First-principles data

Compound  Space group  Case  Functional  Remark  Result
ZnInGaO4  R3m  Ti on Zn's site  DD-RSH-CAM  a further charge may be stable; this method missed its lab check  max. stable charge state q 2 e; lowest stable charge state 0.00 e
wurtzite indium nitride  -  Zn in an interstitial position (Znᵢ)  DD-RSH-CAM  a further charge may be stable; a lower state may be missing; this method missed its lab check  max. stable charge state q 2 e; lowest stable charge state 0.00 e
zirconia  Pca2₁  Ir atom occupying a Zr lattice site (IrZr)  DD-RSH-CAM  a charge may not be stable; the carriers may be the host's own  max. stable charge state q 3 e
hexagonal boron nitride  -  As atom occupying a B lattice site (AsB)  r2SCAN+rVV10 with HSE06 band edges  -  max. stable charge state q 2 e; lowest stable charge state -2 e
ferroelectric lithium tantalate  R3c  F in an interstitial position (Fᵢ)  r2SCAN with HSE06 band edges  a lower state may be missing; the guest may have taken a host atom's site  max. stable charge state q 3 e
low quartz (silica)  -  Pd atom occupying a Si lattice site (PdSi)  hybrid DFT (HSE06)  -  max. stable charge state q 1 e
ZB gallium arsenide  -  Te atom occupying an As lattice site (TeAs)  r2SCAN with HSE06 band edges  this method missed its lab check  max. stable charge state q 1 e; lowest stable charge state 0.00 e
α-gallium nitride  -  Li in an interstitial position (Liᵢ)  r2SCAN with HSE06 band edges  a lower state may be missing  max. stable charge state q 1 e; lowest stable charge state 0.00 e
zinc-blende GeSi  F-43m  La on Si's site  r2SCAN with HSE06 band edges  this method missed its lab check  max. stable charge state q 1 e; lowest stable charge state -1 e
rhombohedral antimony telluride  -  Ge atom occupying a Te lattice site (GeTe), Wyckoff position 6c, coordinated by 3 Sb at an average distance of 3.00 Å  DD-RSH-CAM  a further charge may be stable; this method missed its lab check  max. stable charge state q 0.00 e; lowest stable charge state -2 e
alpha-germanium selenide  Pnma  As atom occupying a Se lattice site (AsSe)  r2SCAN+rVV10 with HSE06 band edges  this method missed its lab check  max. stable charge state q 0.00 e; lowest stable charge state -1 e
rutile tin dioxide  P4₂/mnm  La atom occupying a Sn lattice site (LaSn)  DD-RSH-CAM  a lower state may be missing; the carriers may be the host's own; a charge may not be stable; a further charge may be stable; this method missed its lab check  max. stable charge state q 1 e
wurtzite zinc oxide  -  Si in an interstitial position (Siᵢ)  r2SCAN with HSE06 band edges  a lower state may be missing; a further charge may be stable  max. stable charge state q 4 e; lowest stable charge state 3 e
B interstitial inside the layer of free-standing monolayer 2H-WS₂  -  -  hybrid DFT (HSE06)  -  upper limit of the stable charge-state range 1 e; most negative stable charge state -1 e
rutile germanium dioxide  -  In atom occupying a Ge lattice site (InGe)  hybrid DFT (HSE06)  a further charge may be stable; not checked against measurements  max. stable charge state q 0.00 e; lowest stable charge state -1 e
fluorite calcium fluoride  -  Zr atom occupying a Ca lattice site (ZrCa)  r2SCAN with HSE06 band edges  a further charge may be stable  max. stable charge state q 2 e; lowest stable charge state 0.00 e
α-silicon nitride  -  Fe atom occupying a Si lattice site (FeSi), Wyckoff position 6c, coordinated by 4 N at an average distance of 1.74 Å  r2SCAN with HSE06 band edges  a charge may not be stable; the carriers may be the host's own; this method missed its lab check  max. stable charge state q 2 e
zinc blende gallium phosphide  F-43m  B atom occupying a P lattice site (BP)  DD-RSH-CAM  a further charge may be stable  max. stable charge state q 0.00 e; lowest stable charge state -2 e
hexagonal lanthanum oxide  P-3m1  Ta atom occupying a La lattice site (TaLa)  r2SCAN with HSE06 band edges  a further charge may be stable  max. stable charge state q 2 e; lowest stable charge state -4 e
boron carbide  Cm  Cl atom occupying a C lattice site (ClC), Wyckoff 2a site, 4-fold coordinated by B, mean neighbour distance 1.56 Å  DD-RSH-CAM  -  max. stable charge state q 3 e
rhombohedral aluminum fluoride  -  Be atom occupying an Al lattice site (BeAl)  hybrid DFT (HSE06)  a lower state may be missing; a further charge may be stable; not checked against measurements  max. stable charge state q 1 e; lowest stable charge state -1 e
magnesium aluminate spinel  Fd-3m  Na atom occupying a Mg lattice site (NaMg)  DD-RSH-CAM  a lower state may be missing; the carriers may be the host's own; a charge may not be stable; a further charge may be stable; this method missed its lab check  max. stable charge state q 1 e
HZO  P2₁  F atom occupying an O lattice site (FO), chemically ordered alloy, host site 2a with 2 Zr/1 Hf/1 O coordination, d_avg = 2.21 Å  DD-RSH-CAM  this method missed its lab check  max. stable charge state q 1 e
4H-SiC  P63mc  Zn on C's site, on the 2b site with 4 Si neighbours at a mean 1.88 Å  r2SCAN with HSE06 band edges  a further charge may be stable; a charge may not be stable  max. stable charge state q 4 e; lowest stable charge state -2 e